Simulation summary

Calculations on the etch step (*N)SiF3 + HF(g) + NH3(g) → *NH + NH3(g) + SiF4(g) (HF breaking the last Si-N back bond, with NH3 as the proton's relay; once the site has reacted with 2 HF; the site also has a dative bond) on β-Si3N4(0001) with 6.0 NH2 and 6.0 NH per nm² (1.50 nm² cell) with ωB97M-V//r²SCAN+rVV10 with a CCSD(T) cluster correction (remark: r2SCAN+rVV10 missed its lab check on barriers; the reference surface relaxed to a lower form) yield a reaction barrier with respect to the adsorbed reactant of 0.95 eV, an ETS − E_separated reactants of -0.14 eV, an Ea,rev (from the adsorbed products) of 1.69 eV and an overall activation barrier including product desorption (maximum energy increase from any state to a subsequent one) of 1.20 eV.
With r²SCAN+rVV10, we obtain for the etch step (*Si)GeI3 → *SiI + GeI2(g) (GeI2 leaving) on H-terminated Si(111) (one H per surface Si atom) (in-plane cell area of 1.15 nm²) (remark: this method missed its lab check on barriers) an activation energy barrier of 0.99 eV.
Calculations on the etch step (*O)3SiF + FNO(g) → (*O)2SiF2 + *ONO (FNO breaking the Si-O back bond) on OH-terminated amorphous SiO2 (4.1 OH nm⁻²) (fourfold-coordinated Si, initially 1.58 Å from F and 1.60/1.61/1.63 Å from its O neighbors, 1.60 Å bond dissociates, 1.45 nm² simulation cell) with HSE06-D3(BJ)//r²SCAN+rVV10 with a ωB97M-V cluster correction (remark: r2SCAN+rVV10 missed its lab check on barriers; a lower path may exist; one patch of a glass that a learned potential made; one site of one small amorphous model; the reference surface relaxed to a lower form; the surface is metastable, as it has a lower form) yield a reaction barrier measured from the adsorbed initial state of 0.49 eV, an energy of the transition state with respect to the infinitely separated reactants of 0.12 eV, a reverse barrier height of 0.01 eV and an Ea,overall (largest value of later-state energy minus earlier-state energy) of 0.50 eV.
With ωB97M-V//r²SCAN+rVV10 with a CCSD(T) cluster correction, we obtain for the reaction NH3(g) → NH2* + H* (dissociative adsorption) at the two atoms of one dimer (bare Ge and bare Ge) on otherwise H-saturated Si(001)(2×1) (surface supercell of 2.36 nm²) (remark: r2SCAN+rVV10 missed its lab check on barriers) an activation energy with respect to the adsorbed reactant of 1.31 eV, an ETS − E(separated reactants) of 0.17 eV and an activation energy of the reverse reaction of 1.45 eV.
With HSE06-D3(BJ)//r²SCAN+rVV10 with a ωB97M-V cluster correction, we obtain for the reaction Cl* + H* → HCl(g) (recombinative desorption) at the two atoms of one dimer (Si-Cl and Sn-H) on otherwise H-saturated Si(001)(2×1) (surface supercell of 2.36 nm²) (remark: r2SCAN+rVV10 missed its lab check on barriers) an activation energy barrier (Ea) of 2.20 eV, an activation energy of the reverse reaction starting from the adsorbed products of 0.15 eV and an effective energy barrier including the desorption step (largest climb from any state to any later state) of 2.42 eV.
With HSE06-D3(BJ)//r²SCAN+rVV10, we obtain for the reaction O-H* + Ru(EtCp)(dmpd) → O-Ru(dmpd)* + EtCpH (Ru(EtCp)(dmpd) = (2,4-dimethylpentadienyl)(ethylcyclopentadienyl)ruthenium) on amorphous TiO2 with 4.1 OH per nm² (1.46 nm² cell) (remark: r2SCAN+rVV10 missed its lab check on barriers; one patch of a glass that a learned potential made) an energy barrier with respect to the adsorbed state of 1.85 eV and an energy of the transition state with respect to the separated reactants of 0.15 eV.
With r²SCAN+rVV10, we obtain for the reaction H(g) + H* → H2(g) (abstraction by a radical) at a surface N atom on GaN (000-1) face covered with adsorbed hydrogen (0.75 ML H coverage, 1.05 nm² surface cell) (remark: this method missed its lab check on barriers) an activation energy with respect to the adsorbed reactant of 0.29 eV, an ETS − E(separated reactants) of 0.20 eV, an activation energy of the reverse reaction starting from the adsorbed products of 0.22 eV and an effective energy barrier including the desorption step (largest climb from any state to any later state) of 0.29 eV.
Calculations on the reaction Ru(EtCp)(dmpd) → Ru(EtCp)* + dmpd* (Ru(EtCp)(dmpd) = (2,4-dimethylpentadienyl)(ethylcyclopentadienyl)ruthenium) at a full inhibitor layer of bis(dimethylamino)dimethylsilane (bound by SiMe2(NMe2)2 → SiC4H12N* + C2H6N*; 1.1 per nm²), less one molecule per cell, on pristine TiN(100) (supercell area of 1.78 nm²) with rev-vdW-DF2//r²SCAN+rVV10 (remark: not checked against measurements; from a constrained structure, not a true saddle; its electronic state is in doubt) yield an energy barrier with respect to the adsorbed state of 2.51 eV.